AsAuBa2 (Immm) / PET-OMat-S+D3(BJ) (machine-learned potential) / volume 31.2 Å³ per atom
ScInCrF6 (C2), (100) surface, 5.8 Å film / PBEsol+U (remark: doubtful: it includes the strain energy of another functional's geometry) / surface energy 0.27 J/m²
CsKRb2Ca4As4 (I4mm) / r²SCAN-L (remark: doubtful: it includes the strain energy of another functional's geometry) / energy of formation -0.99 eV per atom
GaMgPt2 (P6_3/mmc), neutral Ga vacancy defect, 32-atom cell, from the pure elements / PBEsol / defect formation energy 2.76 eV
ZrIrCo4 (F-43m), neutral Co-on-Ir antisite, 24-atom cell, from the pure elements / WC (remark: doubtful: it includes the strain energy of another functional's geometry) / defect formation energy 0.81 eV
Cu4PdPt4 (I4/mmm) / HISS / density of states within about 0.4 eV of the Fermi level 0.394 states/eV per atom
BeZnS2 (Pmc21) / PET-OMAD-S (machine-learned potential) (remark: without LO-TO splitting) / top optical phonon 580 cm⁻¹
NbSi2C3 (Imm2), (100) surface, 9.4 Å film / v2-sregTM / density of states within about 0.2 eV of the Fermi level 0.306 states/eV per atom